r2SCAN+rVV10 predicts that Ti(OiPr)4 adsorbed on bare Ru(0001) (coverage 0.63 per nm², intact) has a net Bader charge on the adsorbate of -0.14 e and a work function change on adsorption of -1.70 eV.